Computed values

slab of Si(110) whose top-layer atoms are each capped with one H, etch step (*Si)(*SiH)2Si(OH) + H2O(g) → (*SiH)2Si(OH)2 + *SiH (H2O breaking the Si-Si back bond), 1.25 nm² cell
functional: r2SCAN+rVV10
new Si-O bond length in the product: 1.65 Å
new Si-H bond length in the product: 1.49 Å

amorphous SiO2 with 4.1 OH per nm², reaction OH* + Si(nBu)(OH)3 → C4H11O3Si* + H2O (Si(nBu)(OH)3 = butyltrihydroxysilane), 1.45 nm² cell
functional: r2SCAN+rVV10
remark: one patch of a glass that a learned potential made; the reference surface relaxed to a lower form; the slab has a lower form
Si–O bond length of the newly formed bond in the product: 1.61 Å
H–O bond length of the newly formed bond in the product: 0.97 Å

amorphous Al2O3 with 7.2×10¹⁴ OH/cm², reaction SiHCl3 → SiHCl2* + Cl*, 1.11 nm² cell
functional: r2SCAN+rVV10
remark: a product has no bond to the surface, and might desorb; one patch of a glass that a learned potential made; other bonds change too; the slab has a lower form
Si–O bond length of the newly formed bond in the product: 1.59 Å
Cl–Al bond length of the newly formed bond in the product: 2.67 Å

amorphous HfO2 with 6.7 OH per nm², reaction O-H* + SiPh(OMe)3 → O-SiPh(OMe)2* + MeOH (SiPh(OMe)3 = trimethoxy(phenyl)silane), 1.19 nm² cell
functional: r2SCAN+rVV10
remark: one patch of a glass that a learned potential made
Si–O bond length of the newly formed bond in the product: 1.62 Å

(2×1) Si0.5Ge0.5(100) with one hydrogen atom chemisorbed on each atom of the surface dimers, etch step (*Ge)2(*GeH)SiH + H2O(g) → (*Ge)(*GeH)SiH(OH) + *GeH (H2O breaking the Si-Ge back bond), at the Si that starts bonded to H at 1.49, Ge at 2.38, Ge at 2.39 and Ge at 2.45 Å, whose 2.39 Å bond breaks, 1.22 nm² cell
functional: r2SCAN+rVV10
remark: one random arrangement of the alloy
new Si-O bond length in the product: 1.66 Å
new Ge-H bond length in the product: 1.54 Å